a (010)-oriented CsSnFBr₂ surface [P2₁/m] (6.6 Å film) was studied in HISS+SOC (remark: doubtful: the cells may differ in a second way, such as a distortion that only some of them made, so their differences needn't come from the stated change), where its calculated bandgap energy equals 4.51 eV.
Within r2SCAN, the V_Zn[0] defect (next to 6 Hf, 3 In and 2 Zn) in Hf₂Zn₃In [Fmmm] (36-atom cell, from the pure elements) is found to have a ΔEf of 1.98 eV.
Within r2SCAN, a two-dimensional (2D) nanosheet of Hf₃TiS₂Se₆ [C2/m] (1 layer) is found to have an electron affinity χ of 5.35 eV.
MgLa₂Y [I4̄m2] was studied in PBEsol, where its mean atomic volume equals 30.5 Å^3/atom.
Within optB88-vdW, the (11-20) surface of θ-TaN [P-6m2] (4.4 Å film) (remark: doubtful: it includes the strain energy of another functional's geometry) is found to have a surface energy of 3.50 J m⁻².
Within optB88-vdW, ScZr₃Cu₄ [P4/mmm] (remark: doubtful: it includes the strain energy of another functional's geometry) is found to have a formation energy from the elements of -0.19 eV/atom.
a (010)-oriented Nb₂WRuO₈ surface [Cmmm] (10.3 Å film) was studied in LDA, where its D(E) averaged from about 0.2 eV below to about 0.2 eV above EF equals 0.590 states/eV per atom.
A neutral Hf vacancy in HfTiSi4 [F222] (36-atom cell, from the pure elements) was studied in PET-OMAD-S (machine-learned potential), where its ΔEf equals 3.68 eV.
Within r2SCAN, a neutral In vacancy (next to 1 S and 3 Te) in In2Ga2STe5 [Cm] (30-atom cell, from the pure elements) is found to have a ΔEf of 1.86 eV.
Within r2SCAN+D3(BJ), a neutral Ru-on-Si antisite (next to 3 Ru and 6 Ta) in TaRuSi [P21/m] (36-atom cell, from the pure elements) is found to have a ΔEf of 2.74 eV.
Within r2SCAN, Fe4CoPt3 [I4/mmm] is found to have a mean atomic volume of 13.4 Å^3/atom.
Within PBEsol, a (101̄0)-oriented CuAuO₂ surface [P6₃/mmc] (12.9 Å film) is found to have a D(E) averaged from about 0.2 eV below to about 0.2 eV above EF of 0.675 states/eV per atom and a highest spin moment of any atom of 0.000 μB.
V3Rh2Pt [P4/mmm] was studied in PBEsol, where its minimum optical phonon frequency ω_min at the Γ point (imaginary modes negative) equals 82.48 cm^-1.
a (101)-oriented Mg₄AlSn surface [P4/mmm] (11.6 Å film) was studied in MS-B86bl (remark: doubtful: it includes the strain energy of another functional's geometry), where its surface energy equals 0.55 J m⁻².
Within PBEsol, the Laᵢ[0] defect in Mg₃La₄Ag [P4/mmm] (32-atom cell) is found to have a displacement d_max of the most displaced host atom of 1.396 Å.
The Rh_Ni defect in rhombohedral LaNiO₃ (25% Rh) was studied in LDA+U, where its D(E) averaged from about 0.4 eV below to about 0.4 eV above EF equals 0.417 states/eV per atom, its spin polarisation near the Fermi level equals 10.43 %, its total magnetization of the cell equals 4.389 μB and its highest spin moment of any atom equals 1.618 μB.
Within PBEsol+DMFT, the Ge_Al defect in Sr₂FeAlO₆ [P4/mmm] (1 in 4) is found to have a long-time d-shell moment in the paramagnet (maximum over sites) of 3.135 μB and a largest instantaneous d-shell magnetic moment of 3.370 μB.
Hf₅ZrS₃ [R3] was studied in RPA@r2SCAN, where its mixing energy relative to Zr₂S and Hf₂S in the P3̄m1 structure equals -0.787 meV per atom.
a (110)-oriented CoPtNi₂ surface [P4mm] (3.7 Å film) was studied in HSEsol, where its net magnetic moment μ equals 1.11 μB/atom.
The Fe_Ti defect in tetragonal Mg₂TiO₄ (1 in 4) was studied in PBEsol, where its total magnetization of the cell equals 2 μB and its highest spin moment of any atom equals 1.755 μB.
Within SOGGA, PuPt₂Si₂ [P4/nmm] (remark: not the ground state; doubtful: it includes the strain energy of another functional's geometry) is found to have a formation energy from the elements of -0.99 eV/atom.
Within PBEsol, Ag₄Zn₄AlGa₃Te₁₂ [P1] is found to have a mixing energy relative to AgZnGaTe₃ and AgZnAlTe₃ in the Cm structure of 0.140 meV per atom.
Within rev-vdW-DF2, a (100)-oriented CaPd₂In₇ surface [I4/mmm] (4.6 Å film) is found to have a work function Φ of 4.07 eV.
Rb₂CuAuI₂Br₄ [Fmmm] was studied in r2SCAN (remark: doubtful: the cell and its end members may not have kept one structure), where its mixing energy relative to Rb₂CuAuI₆ and Rb₂CuAuBr₆ in the I4/mmm structure equals -3.098 meV per atom.
Within r2SCAN, a (100)-oriented RbNaO surface [P4/nmm] (8.1 Å film) is found to have a VBM depth below vacuum of 1.95 eV.
Within r2SCAN+rVV10, a (100)-oriented Rh₃Sn₄ surface [C2/m] (6.3 Å film) (remark: doubtful) is found to have a work function Φ of 4.32 eV.
Pb substituting for Ag in Ag2CdSiS4 [Pmn21] (1 in 8) was studied in rev-vdW-DF2 (remark: doubtful: it includes the strain energy of another functional's geometry), where its energy of substitution equals 0.99 eV.
Within LDA, Mn substituting for Ta in D022 TaAl3 [I4/mmm] (20% Mn) is found to have a D(E) averaged from about 0.4 eV below to about 0.4 eV above EF of 0.240 states/eV per atom, a spin polarisation near the Fermi level of 4.66 %, a total magnetization of the cell of 1.957 μB and a highest spin moment of any atom of 1.969 μB.
Within HSE06, a (100)-oriented ScRu₄Sn₃ surface [I4/mmm] (6.7 Å film) is found to have a work function Φ of 4.47 eV.
In substituting for Cd in CdZn3SeTe3 [R3m] (1 in 4) was studied in PET-MAD-S 1.6 (machine-learned potential), where its energy of substitution equals 0.57 eV.
Within r2SCAN+D3(BJ), the Pb_Sn defect in HfSnTe₄ [P3m1] (1 in 4) is found to have a lattice parameter a of 4.048 Å, a c of 13.73 Å, an average distance from the dopant site to its 6 nearest neighbors of 3.035 Å and a relative change in volume per atom of 0.894 %.
Within HSE06, Y3LuCu4C4 [I-42m] is found to have a mean atomic volume of 15.7 Å^3/atom.